Simulation summary

MoGeC2 in P3m1, on the lattice of MoSiC2 by HSE → density of states within about 0.2 eV of the Fermi level 0.291 states/eV per atom